Calculations on an O atom (neighbours In at 2.04 Å (which has 4 O), In at 2.06 Å (5 O), In at 2.09 Å (5 O); 2.54 Å from the defect) at an O vacancy (charge 0; the missing O was bonded to 2 In and 1 Ga; nearest metals Ga at 1.6 Å, In at 2.2 Å, In at 2.6 Å, Ga at 3.0 Å and In at 3.6 Å) in a-InGaO (In:Ga = 3:1) with r2SCAN meta-GGA (remark: such values missed their lab check; a learned potential made the glass) yield a ¹⁷O C_Q of 6.86 MHz and a quadrupolar asymmetry of 0.41.

With optB88-vdW//rev-vdW-DF2, we obtain for Al(N(CH3)2)2(Me-amd)/NiAl(110) (Al/Ni-terminated) (Me-amd: N,N'-dimethylacetamidinate) (remark: the same calculation in rev-vdW-DF2 missed its lab check) an adsorption energy E_ads (negative = bound) of -2.44 eV and a formation energy taking Al(s), CH4(g), NH3(g) and H2(g) as the reference states of 3.87 eV.

Calculations on substitutional Al_Zr defect at the (010) 180° domain wall of Pca2_1 ZrO2 (tetragonal motif maintained across the boundary, polar layers not offset, defect with charge -1 at (0, 0, 0) in the paraelectric parent cell, 54 Å² of boundary per defect) with r2SCAN+rVV10 (remark: not checked against measurements; uncorrected for its images' field, which can attract the wall) yield a magnitude of ΔE between the domains on either side of the wall of 0.000 eV.

With transition-state theory on rev-vdW-DF2//r2SCAN+rVV10 (no better than guessing on published processes), we obtain for the initial uptake of (cyclopentadienyl)tris(dimethylamido)hafnium after the inhibitor acetylacetone (enol) (100 Pa; a full layer wherever it stays) on pair of bare Cu(111) and, as its reference, amorphous HfO2 with 6.7 OH/nm² (p_precursor = 10 Pa) (remark: this method missed its lab check on sticking probabilities; first steps on ideal surfaces, not a film's selectivity; one patch of a glass that a learned potential made; this approach missed its lab check on selectivity; uptake on Cu(111) is rough; uptake on HfO2 is rough) a log10 of the uptake rate ratio of Cu(111) to HfO2 at 150 °C of 29.0 and a log10 of the uptake rate ratio of Cu(111) to HfO2 at 250 °C of 24.4.

With rev-vdW-DF2, we obtain for a 2-atom Mo cluster on β-Si3N4(0001) with 6.0 Si-H and 6.0 NH per nm² (lowest-energy structure found, surface reactions included) (remark: the same calculation in r2SCAN+rVV10 missed its lab check; it reacts with the surface, and a lower structure may well be missing) a binding energy per atom relative to isolated adatoms (positive = bound) of 2.38 eV, a formation energy per metal atom (reference: bulk metal) of 3.19 eV and an average binding energy per atom of the supported cluster, free-atom reference (positive = bound) of 3.57 eV.

Calculations on WF6 on 4H-SiC(0001) terminated by one H atom per surface Si atom (adsorbed as the whole molecule, 1.02 per square nanometre) with rev-vdW-DF2//r2SCAN+rVV10 (remark: not checked against measurements) yield an adsorption energy (negative if bound) of -0.18 eV.

With PBEsol on HSE06 geometries, we obtain for O on N's site next to a vacancy of Ga in wurtzite GaN (P63mc) (charge +1, spin 3/2, about Cs symmetry, nucleus: N with 4 Ga at 1.94 to 1.96 Å, 2.98 Å from the atom with the most spin, mean of 2 alike) (remark: a state with opposed spins is lower; the ground state is unsure) an isotropic hyperfine parameter A_iso of ¹⁴N of 1.31 MHz, a ¹⁴N dipolar HFCC A_dip (A∥ = A_iso + 2A_dip) of 1.11 MHz, a ¹⁴N quadrupole coupling constant e²qQ/h of 0.23 MHz and a Voronoi spin population of the atom of 0.067 electrons.

With r2SCAN meta-GGA, we obtain for Fe incorporated on the Mg sublattice in magnesium aluminate spinel (No. 227) a m_loc(Fe), q = 0, PAW-sphere projection of 3.57 Bohr magnetons and a m_loc(Fe), q = -1, PAW-sphere projection of 2.68 Bohr magnetons.